Compound & Symmetry & System & Functional & Remark & Result \\
\hline
Hg2PbS3 & P-3m1 & - & SCAN & doubtful: it includes the strain energy of another functional's geometry & enthalpy of formation -0.2 eV atom⁻¹ \\
CdMnSe2 & R3m & - & PBEsol+U & not the ground state & calculated band-gap energy 0.3 eV \\
Fe3CoPt2 & P2/m & -3.6% biaxial strain in the (010) plane & DFT (PBEsol) & - & electronic density of states near the Fermi level (within about 0.2 eV) 0.586 states/eV per atom; spin polarisation near the Fermi level -40.58 %; largest local spin magnetic moment μ_spin 2.765 μ_B; half-trace of the in-plane stress tensor (compression negative) -14.34 GPa \\
ZrTaSn2S8 & P2/m & on the lattice of ZrTaSn2Se8 & MS-B86bl & - & electronic density of states near the Fermi level (within about 0.4 eV) 0.219 states/eV per atom \\
Al4AuNi & P3m1 & - & r2SCAN meta-GGA & - & average volume per atom 15 Å^3/atom \\
Nb7Ta4 & P-1 & at 12 GPa & PET-OMat-S (machine-learned potential) & - & average volume per atom 17 Å^3/atom \\
AsBePSn & I2_12_12_1 & - & HSE06 hybrid DFT & - & calculated smallest valence-to-conduction band gap at the same k-point 1.468 eV; hole effective mass (harmonic mean over directions) 0.207 mₑ \\
CoHgNi2 & P4/mmm & - & WC & - & magnetic moment 0.7 Bohr magnetons per atom \\
HfO & P-62m & - & HSE06 hybrid DFT & doubtful & calculated band-gap energy 0.3 eV \\
InSe & - & two-dimensional (2D) nanosheet & DFT (PBEsol) & - & hole effective mass (harmonic mean over directions) 3.891 mₑ \\
As4Sn3 & P-43m & at 2 GPa & r2SCAN meta-GGA & - & hole effective mass (harmonic mean over directions) 0.362 mₑ \\
Si2W3 & P4/mbm & - & r2SCAN meta-GGA & - & bulk modulus B 271 GPa \\
Ba2BiO6Zr & P2_1/c & - & DFT (PBEsol) & - & enthalpy of formation -2.6 eV atom⁻¹ \\
Br6CaCu & R-3 & - & DFT (PBEsol) & - & electronic density of states near the Fermi level (within about 0.2 eV) 1.129 states/eV per atom \\
Au3CuNi2Sn6 & P-31m & P-31m order with 67% unlike pairs & DFT (PBEsol) & - & average volume per atom 20 Å^3/atom \\
C2Cl4N3P & Cmcm & -2% uniaxial strain along [001] & DD-r²SCANH & - & calculated band-gap energy 6.9 eV \\